First-principles data

r2SCAN meta-GGA run on V2PtC (P63/mmc) finished: bulk modulus = 259 GPa